Computed values

crystal, symmetry, system, theory, remark, result
a 3-layer stack of WS2 in AbA BcB AbA stacking, -, "sites lettered from the bottom, anions in capitals", rev-vdW-DF2, not checked against measurements, valence band edge E_v relative to the vacuum above the top surface -5.389 eV; E_CBM − E_vac (top side) -4.175 eV
"slab model of the monoclinic ZrO2 (-101) surface (P21/c, free-standing, 8 cation layers)", -, "H2O adsorbed on both faces, 5 per 35 Å² on each", r2SCAN on r2SCAN+rVV10 geometries, the same calculation in r2SCAN+rVV10 missed its lab check, "surface energy (mean of both faces, relative to the crystal and free H2O at 0 K) -0.84 J m⁻²; E_ads per H2O on the clean slab (negative if exothermic) -1.017 eV"
the gas-phase dissociative ionization e⁻ + CuCl(CNMe) → CuCl + CNMe⁺ + 2 e⁻, -, CNMe: methyl isocyanide, CCSD(T)//ωB97X-D3(BJ), not checked against measurements, 0 K thermochemical limit for the reaction 13.70 eV
gas-phase reaction Al(C2H5)2(MeCp) → Al(C2H5)2 + MeCp, -, -, ωB97M(2)//PBE0-D3(BJ), not checked against measurements, 298 K enthalpy of reaction 338.9 kJ mol⁻¹
low quartz (silicon dioxide), -, "As_Si-F_O pair, charge 0, atom: F with 1 Si at 1.58 Å, part of the defect", PBEsol ΔSCF on r2SCAN geometries, "such values missed their lab check, which had only other elements", F 1s binding energy minus that of fluorine substituting for oxygen in charge state +1 -4.08 eV
MoOCl4 adsorbed on the Mo(110) surface precovered with 5.3 × 10^14 NH/cm², -, slab area 1.12 × 10⁻¹⁴ cm² per cell, r2SCAN+rVV10//rev-vdW-DF2, "the same calculation in rev-vdW-DF2 missed its lab check on clean surfaces; the layer rearranges into a higher form than its reference, and a lower one may exist; a pose with a barely broken bond is lower; an adsorbed state may be short-lived; it may split as it lands", "adsorption energy, with more negative values meaning stronger binding -6.37 eV; E_ads − E_ads(clean surface), positive if weaker 0.42 eV"
"indium zinc oxide (amorphous, 1 In per 2 Zn)", -, "O atom (bonded to 2 In and 1 Zn; 3.98 Å from the defect) at an O vacancy (charge 0; the missing O was bonded to 1 In and 3 Zn; nearest metals In at 1.9 Å, Zn at 2.0 Å, Zn at 2.5 Å, Zn at 2.6 Å and Zn at 3.3 Å)", LAK on r2SCAN geometries, such values missed their lab check; a learned potential made the glass; the structure isn't a minimum in HSE06; includes a lasting rearrangement of the glass, electric quadrupole coupling constant C_Q of the O-17 nucleus 4.81 MHz
clean copper (111) surface, -, "reaction RuCp2 → C10H9Ru* + H* (by C-H scission; RuCp2 = bis(cyclopentadienyl)ruthenium), 0.88 nm² supercell, gas pressure 10 Pa", transition-state theory on rev-vdW-DF2//r2SCAN+rVV10, this method missed its lab check on sticking probabilities, "Arrhenius activation energy of the surface reaction starting from the adsorbed state at 250 °C 0.89 eV; common logarithm of the forward reaction rate coefficient (per second, from the adsorbed state) at 250 °C 3.7; decadic logarithm of the reverse reaction rate constant, k in s⁻¹, at 250 °C 6.3; log10 of the reactive sticking probability at 250 °C -7.7"
alpha-aluminum oxide, -, "C_Al-v_Al pair, charge +3, spin 5/2, about C1 symmetry, nucleus: O with 3 Al at 1.89 to 2.00 Å, with the most spin, mean of 3 alike", PBEsol on HSE06 geometries, -, ¹⁷O isotropic hyperfine coupling constant -5.73 MHz; b(¹⁷O) in A∥ = a + 2b -17.6 MHz; ¹⁷O nuclear quadrupole coupling e²Qq/h -7.81 MHz; net spin within the atom's Voronoi cell 0.619 electrons
amorphous 3:1:1 indium-gallium-zinc oxide, -, "In atom (bonded to 5 O at 2.03 to 2.31 Å), defect-free, melt-quenched sample 1", HSE06 on r2SCAN geometries, "such values missed their lab check, which had only other elements; a learned potential made the glass", ¹¹⁵In nuclear quadrupole coupling constant (C_Q) -249 MHz
pseudomorphic Os/Zr(0001), -, 3-layer film, r2SCAN+rVV10, the slab's magnetism may be an artefact, "Φ 4.69 eV; shortest distance between the first layer and substrate Zr atoms 2.72 Å; absolute Hirshfeld spin moment per atom of the top layer 1.54 μB; surface d-band center vs. E_F, top layer -1.66 eV"
gas-phase reaction PH2(OEt) → PH2(OH) + C2H4, -, -, PBE0-D3(BJ), not checked against measurements, "one-step activation enthalpy at 298 K 252.8 kJ mol⁻¹; entropy change from reactants to transition state at 298 K and 1 bar, one step 9 J/(mol K)"
bixbyite indium(III) oxide, Ia-3, "Li_In center, lowest-energy configuration for each charge state", HSE06 hybrid DFT, not checked against measurements, "Fermi level above E_V at which the stable charge state changes between 0 and -2, for a hydrostatic volume change of -1.5% 1.740 eV; Fermi level above E_V at which the stable charge state changes between 0 and -2, for a hydrostatic volume change of +1.5% 1.681 eV; charge transition level ε(0/-2) relative to the VBM at -2% biaxial strain in the (001) plane, most favorable defect orientation 1.810 eV; charge transition level ε(0/-2) relative to the VBM at +2% biaxial strain in the (001) plane, most favorable defect orientation 1.695 eV; ε(0/-2) − E_VBM for the lowest-energy orientation under [110] uniaxial stress at -1% strain 1.751 eV; ε(0/-2) − E_VBM for the lowest-energy orientation under [110] uniaxial stress at +1% strain 1.708 eV"
PH* dissociation to H* and P* on the Al/Rh-terminated RhAl(110) surface, -, -, optB88-vdW//rev-vdW-DF2, not checked against measurements, reaction energy with each species adsorbed separately -0.18 eV
Au (gold), Fm-3m, "cleavage along the (100) plane, cleaved between atomic layers spaced 2.06 Å apart", r2SCAN meta-GGA, -, number of broken bonds per unit area 47.0 per nm²; longitudinal elastic constant normal to the plane 166 GPa
Sn_In with added H near the a-HfO2/a-In3GaZn2O8 interface, -, 3.1 Å from interface 1 on the amorphous In3GaZn2O8 side, HSE06 hybrid DFT, one site in one model, total spin magnetization in charge state +2 0.00 μB
"InGaZnO4 (amorphous, low density, 5.24 g/cm³)", -, "Zn atom (bonded to 5 O; 3.39 Å from the defect) at interstitial H (charge -1; as H on metal; nearest metals In at 1.8 Å, In at 2.8 Å, Ga at 3.0 Å, Zn at 3.2 Å and In at 3.3 Å)", r2SCAN meta-GGA, "such values missed their lab check; a learned potential made the glass; usually not the lowest form at this charge; includes a lasting rearrangement of the glass; the sign means little, as η is near 1", ⁶⁷Zn quadrupolar coupling constant C_Q -6.4 MHz; η (EFG) 0.90
gas-phase dissociative electron attachment e⁻ + ZnEt(OiPr) → ZnEt⁻ + OiPr, -, -, PBE0-D3(BJ)//ωB97X-D3(BJ), not checked against measurements, 0 K thermochemical limit for the reaction 2.86 eV
"surface reaction AlH(CH3)Cl_ads → Al(CH3)Cl_ads + H_ads on CoAl(110), Al/Co termination", -, -, r2SCAN+rVV10//rev-vdW-DF2, the same calculation in rev-vdW-DF2 missed its lab check; the slab's lower magnetic state isn't used, "activation energy from the adsorbed reactant 0.05 eV; transition-state level on the energy profile, with the gas-phase reactant as zero -3.00 eV"
β-Si3N4(0001) surface bearing 6.0 OH and 6.0 NH per square nanometer, -, "ordered monolayer of the aminosilane C16H37NSi (O-H* + R-SiMe2(NMe2) → O-SiMe2R* + HNMe2, R = dodecyl), molecules packed at 2 per nm², 1 to a cell", r2SCAN+rVV10 on rev-vdW-DF2 geometries, not checked against measurements, "average reaction energy per adsorbate (uncoated surface and gas as reference, negative = favourable) -1.65 eV"
WC (tungsten carbide), P-6m2, "cobalt diffusing by the vacancy mechanism, W sublattice, paired with V_W, rich limits at the elemental references or the onset of spontaneous vacancy formation, other compounds not considered", optB86b-vdW on r2SCAN geometries, the same calculation in r2SCAN missed its lab check; diffusion in real samples may be far faster, "activation energy of diffusion with equilibrium vacancies, W-rich 9.69 eV; activation energy of diffusion with equilibrium vacancies, C-rich 9.20 eV"
amorphous Ga-Zn oxide (Ga:Zn = 5:1), -, "Ga atom (bonded to 4 O; 2.79 Å from the defect) at interstitial H (charge +1; as a hydroxyl; nearest metals Ga at 2.3 Å, Ga at 2.4 Å, Zn at 2.4 Å, Ga at 2.7 Å and Ga at 2.8 Å)", r2SCAN meta-GGA, "such values missed their lab check; a learned potential made the glass; the sign means little, as η is near 1", C_Q(⁷¹Ga) -19.6 MHz; η (EFG) 0.99
amorphous Ga2O3, -, "O atom (bonded to 3 Ga; 3.35 Å from the defect) at an O vacancy holding two H (charge +2; as one H on metal and a hydroxyl; the missing O was bonded to 4 Ga; nearest metals Ga at 1.8 Å, Ga at 2.1 Å, Ga at 2.2 Å, Ga at 2.4 Å and Ga at 3.3 Å)", r2SCAN meta-GGA, such values missed their lab check; a learned potential made the glass, electric quadrupole coupling constant C_Q of the O-17 nucleus 6.49 MHz; η (EFG) 0.24
additional ruthenium atom in the amorphous HfAl2O5 matrix, -, "charge state 0, averaged over cells", DD-PBE0 on r2SCAN geometries, not checked against measurements; a learned potential made the glass; an electronic state is unsure; a lower path may be missing; a saddle is unconfirmed, barrier to diffuse 10 Å from its lowest-energy site 3.03 eV